Simulation summary

Crystal, Symmetry, Theory, ΔEf [eV per atom]
Br2 Cl4 O1 Ru2, Cm, r²SCAN+rVV10, -0.7